Calculated properties

Calculations on α-MoSi2 [I4/mmm] (temperature: 300) with Boltzmann equation in r²SCAN (remark: without scattering by electrons; metallic, and in good metals electrons carry most of the heat; the lattice part leaves out scattering by electrons, so may be too high) yield a r2SCAN BTE lattice thermal conductivity at 300 K, averaged over x, y and z of 39.64 W/(m K), a lattice thermal conductivity along the least conductive direction at 300 K (BTE, r2SCAN) of 36.26 W/(m K) and a lattice thermal conductivity anisotropy ratio κ_max/κ_min at 300 K (BTE, r2SCAN) of 1.28. Experimentally, MoSi2 (I4/mmm) has a thermal conductivity of 0.485 W/(cm K) (tetragonal, 300 K).
With Boltzmann equation in r²SCAN, we obtain for Ti5GaSb3 [P63/mcm] (temperature: 300) (remark: without scattering by electrons; metallic, and in good metals electrons carry most of the heat; the lattice part leaves out scattering by electrons, so may be too high) a r2SCAN BTE lattice thermal conductivity at 300 K, averaged over x, y and z of 6.85 W/(m K), a lattice thermal conductivity along the least conductive direction at 300 K (BTE, r2SCAN) of 5.68 W/(m K) and a lattice thermal conductivity anisotropy ratio κ_max/κ_min at 300 K (BTE, r2SCAN) of 1.61.
Calculations on V5Si3N [P63/mcm] (temperature: 300) with Boltzmann equation in r²SCAN (remark: without scattering by electrons; metallic, and in good metals electrons carry most of the heat; the lattice part leaves out scattering by electrons, so may be too high) yield a r2SCAN BTE lattice thermal conductivity at 300 K, averaged over x, y and z of 17.59 W/(m K), a lattice thermal conductivity along the least conductive direction at 300 K (BTE, r2SCAN) of 15.78 W/(m K) and a lattice thermal conductivity anisotropy ratio κ_max/κ_min at 300 K (BTE, r2SCAN) of 1.34.
With Boltzmann equation in r²SCAN, we obtain for forsterite (Mg2SiO4) (temperature: 300) a r2SCAN BTE lattice thermal conductivity at 300 K, averaged over x, y and z of 10.86 W/(m K), a lattice thermal conductivity along the least conductive direction at 300 K (BTE, r2SCAN) of 6.54 W/(m K), a lattice thermal conductivity anisotropy ratio κ_max/κ_min at 300 K (BTE, r2SCAN) of 2.14, a mean relative spectral width of the phonon modes at 300 K from Boltzmann transport theory at the r²SCAN level of 1.18 % and a proportion of κL due to wave-like phonon tunnelling at 300 K (Boltzmann equation, r2SCAN) of 4.78 %. When it is measured, the thermal conductivity is 3.3 W/(m K) (forsterite, ceramic).